DFT results

formula & space group & method & result & observed \\
\hline
tetragonal Pt$_{5}$YSi & P4/mmm, no. 123 & r2SCAN & density ρ 15.74 g/cm³; ΔE vs. competing phases -25 meV per atom; crystal binding energy relative to isolated atoms 6.28 eV/atom; total DOS at the Fermi energy 0.22 per eV per atom & - \\
GeTa13Mo7Se39 & Pm & r2SCAN & density ρ 7.51 g/cm³; ΔE vs. competing phases 27 meV per atom; crystal binding energy relative to isolated atoms 4.92 eV/atom & - \\
tetragonal PbSi$_{17}$O$_{36}$ & I$\bar{4}$, no. 82 & r2SCAN & density ρ 2.55 g/cm³; ΔE vs. competing phases 36 meV per atom; crystal binding energy relative to isolated atoms 6.29 eV/atom & - \\
GdIn17GeSe8S9 & R3m & r2SCAN+rVV10 & density ρ 4.58 g/cm³; ΔE vs. competing phases 197 meV per atom; crystal binding energy relative to isolated atoms 3.41 eV/atom & - \\
monoclinic In$_{2}$BeMg$_{3}$Li$_{2}$Te$_{8}$ & C2, no. 5 & r2SCAN+rVV10 & density ρ 4.45 g/cm³; ΔE vs. competing phases 19 meV per atom; crystal binding energy relative to isolated atoms 3.17 eV/atom & - \\
hexagonal Ti$_{2}$HfScN$_{4}$ & P6$_{3}$mc, no. 186 & r2SCAN & density ρ 7.47 g/cm³; ΔE vs. competing phases 56 meV per atom; crystal binding energy relative to isolated atoms 6.84 eV/atom; total DOS at the Fermi energy 0.41 per eV per atom & - \\
tetragonal Pd$_{16}$Ta$_{5}$Ti$_{7}$ & P4/mmm, no. 123 & r2SCAN & density ρ 11.12 g/cm³; ΔE vs. competing phases 3 meV per atom; crystal binding energy relative to isolated atoms 5.48 eV/atom; total DOS at the Fermi energy 0.70 per eV per atom & - \\
LaPd3O4 & Pm-3n & r2SCAN & density ρ 8.38 g/cm³; ΔE vs. competing phases 31 meV per atom; crystal binding energy relative to isolated atoms 4.99 eV/atom; total DOS at the Fermi energy 0.39 per eV per atom & - \\
triclinic Au$_{12}$Ti$_{28}$Si$_{2}$C$_{21}$ & P$\bar{1}$, no. 2 & r2SCAN & density ρ 8.29 g/cm³; ΔE vs. competing phases 18 meV per atom; crystal binding energy relative to isolated atoms 6.23 eV/atom; total DOS at the Fermi energy 0.43 per eV per atom & - \\
Hf6CN2 & P-31m & r2SCAN & density ρ 12.98 g/cm³; ΔE vs. competing phases 19 meV per atom; crystal binding energy relative to isolated atoms 7.31 eV/atom; total DOS at the Fermi energy 0.81 per eV per atom & - \\
hexagonal TaSnN$_{2}$ & P6$_{3}$/mmc, no. 194 & r2SCAN & density ρ 9.88 g/cm³; ΔE vs. competing phases 334 meV per atom; crystal binding energy relative to isolated atoms 5.71 eV/atom; total DOS at the Fermi energy 0.25 per eV per atom & - \\
Gd$_{2}$Pb$_{2}$O$_{7}$ pyrochlore & - & r2SCAN & density ρ 9.00 g/cm³; ΔE vs. competing phases -65 meV per atom; crystal binding energy relative to isolated atoms 5.33 eV/atom & - \\
trigonal ferric arsenate & P3$_{1}$21, no. 152 & r2SCAN+U & density ρ 3.66 g/cm³; ΔE vs. competing phases 27 meV per atom & FeAsO4 (monoclinic, P21/c): density 4.32 g/cm³ (single crystal, specific gravity) \\
Al2 Bi1 Mn3 & P4/nmm & r2SCAN & density ρ 6.48 g/cm³; ΔE vs. competing phases 115 meV per atom; crystal binding energy relative to isolated atoms 3.31 eV/atom; total DOS at the Fermi energy 0.65 per eV per atom & - \\
triclinic Hg$_{2}$In$_{30}$O$_{48}$ & P1, no. 1 & r2SCAN & density ρ 7.23 g/cm³; ΔE vs. competing phases 45 meV per atom; crystal binding energy relative to isolated atoms 4.33 eV/atom & - \\
cubic InTlCs$_{2}$F$_{6}$ & Fm$\bar{3}$m, no. 225 & r2SCAN & density ρ 5.49 g/cm³; ΔE vs. competing phases -8 meV per atom; crystal binding energy relative to isolated atoms 3.88 eV/atom & - \\
monoclinic Cr$_{4}$Rb$_{2}$O$_{7}$ & P2$_{1}$/m, no. 11 & r2SCAN & density ρ 5.21 g/cm³; ΔE vs. competing phases 3 meV per atom; crystal binding energy relative to isolated atoms 4.94 eV/atom & - \\
Zr5MoN6 & C2/m & r2SCAN & density ρ 7.51 g/cm³; ΔE vs. competing phases 65 meV per atom; crystal binding energy relative to isolated atoms 6.90 eV/atom; total DOS at the Fermi energy 0.40 per eV per atom & - \\
trigonal Sn$_{2}$Ca$_{3}$As$_{2}$Se$_{2}$ & P$\bar{3}$m1, no. 164 & r2SCAN+rVV10 & density ρ 4.75 g/cm³; ΔE vs. competing phases 1 meV per atom; crystal binding energy relative to isolated atoms 4.18 eV/atom & - \\
monoclinic GeMoO$_{4}$ & P2$_{1}$/c, no. 14 & r2SCAN+U & density ρ 6.18 g/cm³; ΔE vs. competing phases 22 meV per atom & - \\
orthorhombic Al$_{2}$Mn$_{3}$B$_{4}$ & Immm, no. 71 & r2SCAN & density ρ 5.03 g/cm³; crystal binding energy relative to isolated atoms 4.93 eV/atom; total DOS at the Fermi energy 0.328 per eV per atom & - \\
Zr4SiC2 & Cmcm & r2SCAN & density ρ 6.11 g/cm³; ΔE vs. competing phases 58 meV per atom; crystal binding energy relative to isolated atoms 6.99 eV/atom; total DOS at the Fermi energy 0.44 per eV per atom & - \\
hexagonal molybdenum trioxide & P6$_{3}$/m, no. 176 & r2SCAN+U & density ρ 3.89 g/cm³; ΔE vs. competing phases 48 meV per atom & MoO3 (Pnma): density 4.696 g/cm³ (299 K) \\
LiTlHgZnS4 & I-4 & r2SCAN & density ρ 5.43 g/cm³; ΔE vs. competing phases 8 meV per atom; crystal binding energy relative to isolated atoms 2.85 eV/atom & - \\
trigonal Rh$_{2}$Pt$_{4}$Pd$_{9}$Cs$_{2}$Te$_{30}$ & P$\bar{3}$1m, no. 162 & r2SCAN+rVV10 & density ρ 8.04 g/cm³; ΔE vs. competing phases 26 meV per atom; crystal binding energy relative to isolated atoms 3.69 eV/atom; total DOS at the Fermi energy 0.37 per eV per atom & - \\
monoclinic VSrSi$_{2}$O$_{6}$ & C2/c, no. 15 & r2SCAN+U & density ρ 4.07 g/cm³ & - \\
rhombohedral Ni$_{9}$Ra$_{2}$B$_{6}$ & R$\bar{3}$c, no. 167 & r2SCAN & density ρ 8.23 g/cm³; ΔE vs. competing phases 18 meV per atom; crystal binding energy relative to isolated atoms 5.08 eV/atom; total DOS at the Fermi energy 0.36 per eV per atom & - \\
tetragonal InTa$_{8}$Te & I4mm, no. 107 & r2SCAN+rVV10 & density ρ 14.21 g/cm³; ΔE vs. competing phases 62 meV per atom; crystal binding energy relative to isolated atoms 7.22 eV/atom; total DOS at the Fermi energy 0.80 per eV per atom & - \\
monoclinic Cd$_{2}$Mg$_{2}$Te$_{3}$Se & C2, no. 5 & r2SCAN+rVV10 & density ρ 4.75 g/cm³; ΔE vs. competing phases 42 meV per atom; crystal binding energy relative to isolated atoms 2.91 eV/atom & - \\
tetragonal Fe$_{2}$YB$_{2}$ & I4/mmm, no. 139 & r2SCAN & density ρ 6.20 g/cm³; ΔE vs. competing phases 31 meV per atom; total DOS at the Fermi energy 0.33 per eV per atom & - \\
rhombohedral In$_{7}$TlP$_{8}$ & R3m, no. 160 & r2SCAN+rVV10 & density ρ 5.03 g/cm³; ΔE vs. competing phases 208 meV per atom; crystal binding energy relative to isolated atoms 3.18 eV/atom; total DOS at the Fermi energy 0.23 per eV per atom & - \\
trigonal Y$_{2}$Ge$_{2}$Te$_{5}$ & P$\bar{3}$m1, no. 164 & r2SCAN+D4 & density ρ 5.68 g/cm³; ΔE vs. competing phases 96 meV per atom & - \\